crystal; space group; system; method; volume [Å^3/atom]
TiGaRuIr; R-3m; 4 + 4 superlattice; PBEsol; 13.9